Calculated properties

When Bi substituting for Sn (4-fold site) in Sn2GeSi3N8 (R3m) (1 in 4) is calculated with LDA (remark: doubtful), the net μ_spin per cell is 0.357 Bohr magnetons and the highest spin moment of any atom is 0.087 Bohr magnetons.
When an As substitutional on O in AgCNO (P2₁/m, monoclinic) (1/8 substitution) is calculated with r2SCAN+D3(BJ), the net μ_spin per cell is 1 Bohr magnetons and the highest spin moment of any atom is 0.119 Bohr magnetons.
When Pb substituting for Al (site 1 of 5) in InAl5AsSb5 (P3m1) (1 in 20) is calculated with r2SCAN+rVV10 (remark: doubtful: the moment doesn't fit the electron count, so bands are partly filled on this k-mesh), the net μ_spin per cell is 0.555 Bohr magnetons and the highest spin moment of any atom is 0.056 Bohr magnetons.
We ran PBEsol on P substituting for O (5-fold site) in Ca2ZrO4 (Pbam) (1 in 16) and found that its net μ_spin per cell is 1 Bohr magnetons and its highest spin moment of any atom is 0.450 Bohr magnetons.
We ran PBEsol on an Au substitutional on vanadium (10-fold site) in SrV₃O₇ (strontium vanadium oxide) (Pmmn, orthorhombic) (8.33% Au doping) and found that its net μ_spin per cell is 6 Bohr magnetons and its highest spin moment of any atom is 0.669 Bohr magnetons.
When an In substitutional on W in a sheet of WSe₂ (tungsten selenide) (1/12 substitution) is calculated with LDA (remark: doubtful: the moment doesn't fit the electron count, so bands are partly filled on this k-mesh), the net μ_spin per cell is 0.851 Bohr magnetons and the highest spin moment of any atom is 0.089 Bohr magnetons.
We ran r2SCAN on Re substituting for Mn in quadruple perovskite CaCu3Mn4O12 (Im-3) (1 in 8) (remark: doubtful: the run may have ended in a false, metastable or unconverged electronic or spin state) and found that its net μ_spin per cell is 25.9 Bohr magnetons.
When a Sb substitutional on Te in AlGaSe₃TeZn (P1, triclinic) (1/5 substitution) is calculated with EV93, the net μ_spin per cell is 0.994 Bohr magnetons and the highest spin moment of any atom is 0.318 Bohr magnetons.
When Si substituting for As in Al3P2As (P3m1) (1 in 4) is calculated with PBEsol (remark: doubtful: the moment doesn't fit the electron count, so bands are partly filled on this k-mesh), the net μ_spin per cell is 0.554 Bohr magnetons and the highest spin moment of any atom is 0.087 Bohr magnetons.
We ran PBEsol on Zr substituting for Mg in akimotoite (MgSiO3) (R-3) (1 in 8) and found that its net μ_spin per cell is 2 Bohr magnetons and its highest spin moment of any atom is 0.864 Bohr magnetons.
When a neutral Ba-site vacancy in Ba₆ZrS₈ (barium zirconium sulfide) (Fm-3m, cubic) (cell size N_atoms = 30) is calculated with PBEsol (remark: doubtful: the moment doesn't fit the electron count, so bands are partly filled on this k-mesh), the net μ_spin per cell is 1.763 Bohr magnetons and the highest spin moment of any atom is 0.230 Bohr magnetons.
We ran PBEsol on Se substituting for Br (site 2 of 2) in Fr5AuBr4 (Fmmm) (1 in 12) (remark: doubtful: it relaxed to a cell whose proportions differ from the given one's by over 8%) and found that its net μ_spin per cell is 1 Bohr magnetons and its highest spin moment of any atom is 0.792 Bohr magnetons.
We ran r2SCAN+D4 on an In substitutional on Cd (next to 4 Se) in Cd₃Se₂Te₃Zn₂ (Cm, monoclinic) (1/9 substitution) (remark: doubtful: the moment doesn't fit the electron count, so bands are partly filled on this k-mesh) and found that its net μ_spin per cell is 0.778 Bohr magnetons and its highest spin moment of any atom is 0.180 Bohr magnetons.
When a Ba substitutional on Na in NaC (sodium carbide) (Immm, orthorhombic) (1/16 substitution) is calculated with PBEsol (remark: doubtful: the moment doesn't fit the electron count, so bands are partly filled on this k-mesh), the net μ_spin per cell is 0.555 Bohr magnetons and the highest spin moment of any atom is 0.032 Bohr magnetons.
When a neutral Ga-site vacancy in In₂GaAlN₄ (indium gallium aluminum nitride) (P-42m, tetragonal) (cell size N_atoms = 32) is calculated with r2SCAN, the net μ_spin per cell is 3 Bohr magnetons and the highest spin moment of any atom is 0.523 Bohr magnetons.
When a neutral Ca-site vacancy in CaTa₂O₆ (calcium tantalum oxide) (C2/m, monoclinic) (cell size N_atoms = 36) is calculated with PBEsol, the net μ_spin per cell is 2 Bohr magnetons and the highest spin moment of any atom is 0.182 Bohr magnetons.
When a Cr substitutional on Ni in spinel GeNi₂O₄ (1/8 substitution) is calculated with PBEsol, the net μ_spin per cell is 16 Bohr magnetons and the highest spin moment of any atom is 2.468 Bohr magnetons.
We ran PBEsol on P substituting for Se in Ag3NO3Se (R3c) (1 in 4) and found that its net μ_spin per cell is 0.981 Bohr magnetons and its highest spin moment of any atom is 0.155 Bohr magnetons.
When Nb substituting for Zr in ZrSe2Br2 (C2/m) (1 in 10) is calculated with vdW-DF-cx, the net μ_spin per cell is 1 Bohr magnetons and the highest spin moment of any atom is 0.640 Bohr magnetons.
We ran PBEsol on a Sn substitutional on Te in B3 BeTe (1/27 substitution) and found that its net μ_spin per cell is 2 Bohr magnetons and its highest spin moment of any atom is 0.302 Bohr magnetons.
We ran r2SCAN+rVV10 on a neutral Li interstitial in CsLiMnTe2 (I-4m2) (45-atom cell) (remark: not the ground state) and found that its net μ_spin per cell is 44 Bohr magnetons and its highest spin moment of any atom is 4.521 Bohr magnetons.
When substitutional Se in a sheet of At (1/32 substitution) is calculated with PBEsol, the net μ_spin per cell is 1 Bohr magnetons and the highest spin moment of any atom is 0.250 Bohr magnetons.
When Co substituting for Li (6-fold site) in Li4NCl (C2/m) (under -1.5% of biaxial strain in the (10-10) plane (on the ordered crystal's own axes), 1 in 16) is calculated with BLYP, the net μ_spin per cell is 2 Bohr magnetons and the highest spin moment of any atom is 1.578 Bohr magnetons.
When a neutral Co-site vacancy (8-fold site) in MnCo₄Ga₃ intermetallic (R-3m, rhombohedral) (cell size N_atoms = 32) is calculated with MGGAC (remark: doubtful), the net μ_spin per cell is 25.92 Bohr magnetons.
We ran HSE06 on a neutral As-site vacancy (site 8 of 8) in ordered Ga₀.₈₇₅Al₀.₁₂₅As (Cm, monoclinic) (cell size N_atoms = 48) (remark: doubtful) and found that its net μ_spin per cell is 0.500 Bohr magnetons and its highest spin moment of any atom is 0.072 Bohr magnetons.
When a neutral F-site vacancy (site 2 of 3) in CsSc₂F₇ (cesium scandium fluoride) (Cmmm, orthorhombic) (cell size N_atoms = 30) is calculated with r2SCAN+D3(BJ), the net μ_spin per cell is 1 Bohr magnetons and the highest spin moment of any atom is 0.133 Bohr magnetons.
When a Rb substitutional on Sr in Ge₂O₅Sr (C2/c, monoclinic) (1/4 substitution) is calculated with PBEsol+SOC, the net μ_spin per cell is 0.998 Bohr magnetons, the highest spin moment of any atom is 0.488 Bohr magnetons and the magnitude of the largest atomic orbital magnetic moment is 0.002 Bohr magnetons.
We ran SOGGA11 on an Ag substitutional on Sr in SrV₂O₆ (strontium vanadium oxide) (C2/m, monoclinic) (1/6 substitution) and found that its net μ_spin per cell is 1 Bohr magnetons and its highest spin moment of any atom is 0.399 Bohr magnetons.
We ran r2SCAN on a Gd substitutional on Y in A-type O₃Y₂ (P-3m1, trigonal) (1/18 substitution) and found that its net μ_spin per cell is 7 Bohr magnetons and its highest spin moment of any atom is 6.900 Bohr magnetons.
We ran r2SCAN+D3(BJ)-ATM on a neutral Ba-site vacancy (site 3 of 3) in ordered BaSe₀.₂₅Te₀.₇₅ (Pmmm, orthorhombic) (cell size N_atoms = 32) (remark: doubtful: the moment doesn't fit the electron count, so bands are partly filled on this k-mesh) and found that its net μ_spin per cell is 1.531 Bohr magnetons and its highest spin moment of any atom is 0.336 Bohr magnetons.
We ran r2SCANh on a Cd substitutional on Ag in SrCaAgBi intermetallic (F-43m, cubic) (1/8 substitution) (remark: doubtful) and found that its net μ_spin per cell is 1 Bohr magnetons.
When a neutral Mn-site vacancy in BaYMn₄P₄ (barium yttrium manganese phosphide) (P4/mmm, tetragonal) (cell size N_atoms = 40) is calculated with r2SCAN (remark: doubtful: the cells may be in different spin or electronic states, so their differences needn't come from the stated change), the net μ_spin per cell is 29.86 Bohr magnetons.